DFT results

hexagonal NdPt2B (P6222), (0001) surface, NdPt2-terminated, with B beneath by DFT-r2SCAN -> work function φ 3.59 eV
La2Ni2Zn3Al (Cm), (100) surface, ending in La over 2 Zn by DFT-r2SCAN -> work function φ 2.33 eV